Calculated properties

intermetallic Zr6SnBi2 (space group P-62m, hexagonal) was studied in r2SCAN, where its lattice constant a equals 7.765 Å, its lattice constant c equals 4.087 Å, its density equals 8.435 g/cm³ and its mean distance to the nearest neighbour equals 2.950 Å.